Simulation summary

We ran revPBE on Fe3NiB2 in Fmm2 and found that its net moment is 1.0 μB/atom.
When ZrTa2C3 in P-3m1 is calculated with LDA, the density of states within about 0.4 eV of the Fermi level is 0.303 states/eV per atom.
When the (101) surface of RuNiSi4 in P4/mmm (12.7 Å film) is calculated with PET-OMat-S (machine-learned potential) (remark: doubtful: the cells may differ in a second way, such as a distortion that only some of them made, so their differences needn't come from the stated change), the surface energy is 1.0 J/m2.
We ran LDA on the point defect Si_Sb in gamma-magnesium silver antimonide (1 in 8) (remark: doubtful) and found that its substitution energy is 0.7 eV.